Computed values

At the r²SCAN+rVV10 level, Ag2CdGeSe4 (space group I-4, No. 82) shows a mass per unit volume of 5.71 g/cm^3, an energy above the convex hull of competing phases of 10 meV atom⁻¹ and a cohesive energy per atom of 3.15 eV/atom.

According to r²SCAN, VBe8Si7As12P4 (space group P1, No. 1) has a mass per unit volume of 3.77 g/cm^3, an energy above the convex hull of competing phases of 60 meV atom⁻¹ and a cohesive energy per atom of 3.91 eV/atom.

According to r²SCAN, Ta3B2 (space group P4/mbm, No. 127) has a volume of 12.6 Å³/atom.

At the r²SCAN level, delafossite CuAlO2 (space group R-3m, No. 166) shows a mass per unit volume of 5.15 g/cm^3, an energy above the convex hull of competing phases of -28 meV atom⁻¹ and a cohesive energy per atom of 5.58 eV/atom. As measured, CuAlO2 (R-3m) has a density of 5.104 g/cm³ (rhombohedral, X-ray).

According to r²SCAN, GdMnO4 (space group I41/amd, No. 141) has an E_f of -2.60 eV/atom.

According to GGA-PBEsol, ScHf4TaGe4 (space group P4/m, No. 83) has a volume of 18.0 Å³/atom.

According to r²SCAN, ScIn8(AsF6)7F6 (space group R-3) has a net magnetic moment μ of 0.00 μB per atom.

According to r²SCAN+U, the γ-Mg2GeO4 (211) surface has a surface energy σ of 1.90 J/m².

According to r²SCAN+rVV10, Bi5CuS8 (space group C2/m, No. 12) has a bulk modulus K of 50 GPa.

According to r²SCAN, the (120) surface of InAl4Sb5 (space group I-4) has a valence band maximum below the vacuum level of 5.03 eV.

According to r²SCAN+rVV10, CoIn2 (space group Fddd, No. 70) has a mass per unit volume of 8.78 g/cm^3, an energy above the convex hull of competing phases of 47 meV atom⁻¹, a cohesive energy per atom of 3.40 eV/atom and a DOS at the Fermi level of 0.50 per eV per atom. Experiment gives it a density of 8.68 g/cm³ (CuMg2 type).

At the r²SCAN level, Pd3InGa2 (space group P6/mmm) shows an E_f of -0.56 eV/atom.